According to LDA, a neutral vacancy on the germanium sublattice in Pt2GeSi (#26) (supercell size: 32 atoms) has an average outward displacement of the defect's nearest neighbors of -0.062 Å and a maximum displacement of a host atom from its unrelaxed position of 0.192 Å.

According to PBEsol, a neutral Al vacancy (site 7 of 8) in GaAl11 (Amm2) (36-atom cell) has an average outward displacement of the defect's nearest neighbors of -0.039 Å and a maximum displacement of a host atom from its unrelaxed position of 0.052 Å.

At the PBEsol level, a neutral vacancy on the silver sublattice in AgAl6 (#12) (supercell size: 28 atoms) shows an average outward displacement of the defect's nearest neighbors of -0.056 Å and a maximum displacement of a host atom from its unrelaxed position of 0.080 Å.

According to r2SCAN, a neutral vacancy on the germanium sublattice (next to 2 Ge, 3 Si, 2 Ta and 3 W) in Ta2W2Ge3Si5 (#6) (supercell size: 24 atoms) has an average outward displacement of the defect's nearest neighbors of -0.033 Å and a maximum displacement of a host atom from its unrelaxed position of 0.132 Å.